Calculated properties

MoN (molybdenum mononitride) (#62), fluorine diffusing interstitially, transport along [100], the axis of lowest mobility
functional: PBEsol + harmonic transition-state theory on rescaled r2SCAN geometries and vibrations
remark: not checked against measurements; the small cell strains the saddle, raising its energy; most of the impurity would be trapped at vacancies, so a measured diffusivity would be lower
log10 of the diffusivity in m²/s (100 °C): -42.0
log10 of the diffusivity in m²/s (400 °C): -25.8
log10 of the diffusivity in m²/s (800 °C): -18.3
activation energy of diffusion (Arrhenius slope at 400 °C): 2.69 eV
log10 of the diffusion prefactor D0 in m²/s (400 °C): -5.7